hexagonal Cu4 Ge1 Si1 Ti3 in No. 189 by r2SCAN → density 6.676 g cm⁻³, ⟨dNN⟩ 2.429 Å, a 6.116 Å, unit cell dimension c 7.654 Å
orthorhombic Ni2 Pd3 Ru4 in No. 71 by r2SCAN → density 11.63 g cm⁻³, ⟨dNN⟩ 2.588 Å, a 3.673 Å, b-axis length 7.941 Å, unit cell dimension c 8.231 Å, average distance from the Ru site to its 12 nearest neighbors 2.660 Å
hexagonal Cr1 Pt3 in No. 194 by PBEsol → density 18.42 g cm⁻³, ⟨dNN⟩ 2.706 Å, a 5.453 Å, unit cell dimension c 4.461 Å, average distance from the Pt site to its 12 nearest neighbors 2.730 Å
monoclinic Ca1 Cu1 Mg5 Zn1 in No. 15 by r2SCAN → density 2.733 g cm⁻³, ⟨dNN⟩ 2.777 Å, a 9.259 Å, b-axis length 10.50 Å, unit cell dimension c 8.075 Å, conventional-cell β 115.9 deg
tetragonal Cu1 Fe4 Ta5 in No. 123 by PBEsol → density 14.10 g cm⁻³, ⟨dNN⟩ 2.624 Å, a 3.040 Å, unit cell dimension c 15.18 Å, Ta-site bond distance averaged over the first neighbor shell 2.730 Å
tetragonal Fe2 Ni1 Pt1 Sn4 V4 in No. 82 by HSE06 → density 8.734 g cm⁻³, ⟨dNN⟩ 2.461 Å, a 5.845 Å, unit cell dimension c 11.62 Å, average distance from the V site to its 10 nearest neighbors 2.764 Å
orthorhombic Ir1 Sb1 Te1 in No. 31 by r2SCAN → density 10.52 g cm⁻³, ⟨dNN⟩ 2.637 Å, a 4.070 Å, b-axis length 5.319 Å, unit cell dimension c 6.436 Å, average distance from the Sb site to its 4 nearest neighbors 2.699 Å [experiment: Ir1 Sb1 Te1 (pyrite type, P213): density = 11.2 g/cm³ (298 K, ordered, X-ray density)]
trigonal Ag2 Al4 Cu1 Pt1 in No. 156 by r2SCAN → density 7.626 g cm⁻³, ⟨dNN⟩ 2.549 Å, a 4.259 Å, unit cell dimension c 8.071 Å, average distance from the Pt site to its 11 nearest neighbors 2.715 Å
hexagonal Al3 Cu1 Ir1 Ni1 Sc3 in No. 189 by r2SCAN → density 5.838 g cm⁻³, ⟨dNN⟩ 2.601 Å, a 6.540 Å, unit cell dimension c 8.144 Å, average distance from the Sc site to its 11 nearest neighbors 2.963 Å
trigonal Ba3 Mg1 Se9 Ta2 in No. 164 by HSE06 → density 6.131 g cm⁻³, ⟨dNN⟩ 2.719 Å, a 7.236 Å, unit cell dimension c 9.011 Å, average distance from the Se site to its 2 nearest neighbors 2.576 Å
monoclinic Al4 Co1 Ta2 in No. 8 by r2SCAN → density 8.214 g cm⁻³, ⟨dNN⟩ 2.605 Å, a 10.58 Å, b-axis length 2.952 Å, unit cell dimension c 6.999 Å, conventional-cell β 102.0 deg
rhombohedral Cr2 Hf1 N5 Ti2 in No. 160 by r2SCAN → density 7.680 g cm⁻³, ⟨dNN⟩ 2.112 Å, a 3.042 Å, unit cell dimension c 36.28 Å, average distance from the Cr site to its 6 nearest neighbors 2.097 Å